[hybrid DFT (HSE06)] interstitial O in non-crystalline In-Zn oxide of metal ratio In:Zn = 2:1, at a site where it rests at charge 0 as a peroxide ion, with O bonded to Zn at 2.02 Å, In at 2.31 Å, and O bonded to In at 2.12 Å, Zn at 2.15 Å, Zn at 2.16 Å, Fermi level at the conduction band minimum, against ½O2 (remark: a learned potential made the glass; not checked against measurements, and a related check on crystals missed; one site in one model; includes a lasting rearrangement of the glass): E_form, charge state -2 = -0.12 eV
[r2SCAN+rVV10] α-cristobalite SiO2(101) with a single-silanol density of 4.9 nm⁻², reaction O-SiH2(NHtBu)* + MeOH → O-SiH2(OMe)* + tBuNH2 (co-reactant's ligand exchange; following O-H* + SiH2(NHtBu)2 → O-SiH2(NHtBu)* + tBuNH2; the grafted Si is bonded to one O of the surface), periodic cell with a 1.63 nm² cross section (remark: the saddle covers only part of the step): calculated thin-slab E_g at the TS including surface states = 5.71 eV
[rev-vdW-DF2] bare Ru(0001), band of the antisymmetric deformation of CH3 bonded to three Ru (the higher in wavenumber of 2 such; one mode per cell) at the reacting site before the step Me* + H* → CH4 (earlier: CH4 dissociates at a bond to H), 1.0 nm² cell (remark: not checked against measurements): IR intensity per cell with the field normal to the surface = 0.0 km/mol
[harmonic transition-state theory on RPBE//rev-vdW-DF2] the reaction Ni(CO)4* → Ni(CO)3* + CO* on Al-terminated NiAl(100) (remark: it probably has a faster way to split; no saddle, as the path falls straight to the products): decadic logarithm of the forward rate coefficient in s⁻¹ at 200 °C = 13.0, decadic logarithm of the forward rate coefficient in s⁻¹ at 300 °C = 13.1, decadic logarithm of the forward rate coefficient in s⁻¹ at 400 °C = 13.1, log10 of the reverse rate constant in s⁻¹ at 300 °C, per site at unit coverages = 3.0, log10 of the reactive sticking coefficient at 300 °C = -0.8
[rev-vdW-DF2//r2SCAN+rVV10] Ge(001)-(2×1) with all other surface sites capped by Cl, reaction Si3H8(g) → SiH(SiH3)2* + H* (dissociative adsorption) at the two atoms of one dimer (bare Ge and bare Ge), 2.56 nm² slab cell (remark: r2SCAN+rVV10 missed its lab check on barriers): activation barrier from the adsorbed state = 0.64 eV, transition state energy with respect to the isolated reactants = -0.18 eV, barrier for the reverse reaction = 1.27 eV, max(E_j − E_i) over all states i and later states j of the reaction path = 0.64 eV
[hybrid DFT (HSE06)] Al2O3 on cation-terminated In0.5Ga0.5As(001), O atom (bonded to 3 Al at 1.75 to 1.87 Å; 2.9 Å from the defect's centre; 2.8 Å into the amorphous Al2O3 from the interface) at an O vacancy (charge +2; 0.8 Å into the amorphous Al2O3 from the interface) in a stack (remark: one small model of the interface; the alloy is an ordered stand-in; atoms move off their sites): O IAO charge (ground state) = -0.88 e
[B3LYP-D4/C-PCM] second transition state in the aqueous cleavage of the Si-O bond of Si(OH)F2-OH by HO2⁻ (keeping its O-O bond), 3 further explicit waters, etchant at 1 mol/L, associative path; at this point: Si-O breaks and H transfer: Si–O(leaving group) distance = 2.486 Å, imaginary frequency (absolute value) = 112 cm^-1
[rev-vdW-DF2//r2SCAN+rVV10] dicobalt hexacarbonyl tert-butylacetylene adsorbed on hydroxylated monoclinic HfO2(-111), with 2.3 terminal OH, 2.3 bridging OH and 2.3 H2O per nm², coverage 0.76 × 10¹⁴ cm⁻², molecular state (remark: not checked against measurements): E_ads (negative for stable adsorption) = -0.74 eV
[LAK on r2SCAN geometries] amorphous-phase Ga2O3, Ga atom (bonded to 4 O at 1.82 to 1.88 Å) (the lower in coupling of 2 such), melt-quench model no. 6, without defects (remark: such values missed their lab check; a learned potential made the glass; the sign means little, as η is near 1): ⁷¹Ga quadrupole coupling C_Q (eQV_zz/h) = -11.4 MHz
[HSE06+D3(BJ)] oxygen dangling bond (two hafnium neighbors) with added hydrogen close to the interface of amorphous HfO2 on single-layer WS2, 1.5 Å deep in a-HfO2, measured from interface 2 (remark: one site in one model; a lower structure may be missing; not checked against measurements): binding energy with respect to atomic H (positive = exothermic binding), q = 0 → 0 = 5.10 eV, energy released on binding a free H atom, Fermi level at the valence band maximum of monolayer WS2 = 4.95 eV, energy to remove the bound H as a free atom, with E_F at mid-gap in monolayer WS2 = 4.13 eV, ΔE_b (positive if bound) vs. a free H atom, E_F = E_c of monolayer WS2 = 3.09 eV
[optB88-vdW//rev-vdW-DF2] atomic Cl adsorbed on Si-terminated MnP-type RhSi(011) (axes b < a < c) precovered with 12.6 Si per nm², simulation cell of 1.58 nm² in the surface plane (remark: the same calculation in rev-vdW-DF2 missed its lab check on clean surfaces; the surface itself rearranges; the search may have missed a lower arrangement of the layer): adsorption energy (negative values indicate binding) = -3.61 eV, adsorption energy difference from the bare surface (positive if weaker) = 0.03 eV
[rev-vdW-DF2] the transition state for diffusion of H into the Ti(0001) surface, 1.9 H atoms/nm², between its most stable site up to 2.15 Å deep and that 2.15 to 4.3 Å deep (remark: magnetic, but relaxed without spin): smaller of the two hydrogen normal-mode frequencies transverse to the reaction path with the host immobilized = 1122 cm^-1, vibrational wavenumber of H in the frozen host (upper of two modes normal to the path) = 1604 cm^-1
[ωB97M-V/SMD//B3LYP-D4] aqueous cleavage of the Si-N bond of the silicon-rich nitride cluster model Si(SiH3)2(NH2)-NHSiH3 by HF2⁻, 1 M etchant, 3 more waters treated explicitly, associative channel (remark: this method missed its lab check): Gibbs free energy of the reactant complex relative to the separated reactants at 25 °C = 27.9 kJ mol⁻¹, G(first intermediate, adduct) − G(separated reactants) at 25 °C = -24.5 kJ mol⁻¹, G_rel(TS2) at 25 °C (Si–F bond making, isolated reactants = 0) = 24.0 kJ mol⁻¹, ΔG of the second intermediate vs. separated reactants (adduct, 25 °C) = -6.3 kJ mol⁻¹, G(INT3, adduct) − G(separated reactants) at 25 °C = 9.5 kJ mol⁻¹, ΔG(TS4) vs. separated reactants (H transfer, 25 °C) = 22.7 kJ mol⁻¹
[ωB97M-V/SMD//B3LYP-D4 with no outer waters] aqueous-phase ligand exchange [Pd(C2H4NO2)(H2O)2]⁺ + C2H4NO2⁻ → [Pd(C2H4NO2)2] + 2 H2O, ligand, in any protonation state: glycinate (remark: this method missed its lab check; the method's mean absolute error on like measurements is 9.3 log units; a structure keeps a stray imaginary mode): binding constant expressed as log10 K at 25 °C = 20.6, Δ_rG° at 25 °C = -117.7 kJ mol⁻¹
[DFT (r2SCAN)] AsB (space group F-43m, no. 216), relaxed [111] tensile loading at a fixed hydrostatic pressure of −2 GPa, stress and strain measured from equilibrium at that pressure: transverse strain ε_[1-10] under an applied tensile strain of 14.1% = -0.5 %, transverse strain ε_[1-10] under an applied tensile strain of 15% = -0.5 %, transverse strain ε_[1-10] under an applied tensile strain of 16.2% = -0.6 %, transverse strain ε_[1-10] under an applied tensile strain of 17.5% = -0.6 %
[r2SCAN+rVV10] freestanding (101)-oriented tetragonal HfO2 (P42/nmc) thin film with a thickness of 6 cation layers, hkl with respect to a = 3.6 Å, b = 3.6 Å, c = 5.2 Å, both faces with 2 adsorbed H2O, 2 La on Hf sites and 1 O vacancy per 45 Å² supercell, dopants at the film centre (remark: not checked against measurements; the doped film is only metastable; sensitive to the arrangement of H): mean doping-induced bond-vector change in cation layer 1 from the face with the higher pre-doping vacuum level = 0.13 Å, mean doping-induced bond-vector change in cation layer 2 from the face with the higher pre-doping vacuum level = 0.34 Å, mean doping-induced bond-vector change in cation layer 3 from the face with the higher pre-doping vacuum level = 0.57 Å, mean doping-induced bond-vector change in cation layer 4 from the face with the higher pre-doping vacuum level = 0.34 Å, mean doping-induced bond-vector change in cation layer 5 from the face with the higher pre-doping vacuum level = 0.14 Å, mean doping-induced bond-vector change in cation layer 6 from the face with the higher pre-doping vacuum level = 0.04 Å